compound  case  functional  interatomic O-Si distance in the activated complex (bond made by the reaction) [angstrom]  interatomic Si-F distance in the activated complex (bond made by the reaction) [angstrom]  Si-O separation at the saddle point (bond broken in the reaction) [angstrom]  F-Si separation at the saddle point (bond broken in the reaction) [angstrom]  lower bound on ν‡, the imaginary frequency at the saddle point [cm-1]
low-cristobalite SiO2(101) with 4.9 F per nm²  ligand transfer F* + Si(CH3)3(OCH3) → OCH3* + SiF(CH3)3, which hands OCH3 to a top Si atom (originally bonded to 3 O and 1 F), 1.63 nm² cell  r2SCAN+rVV10  1.71  1.85  2.08  1.92  133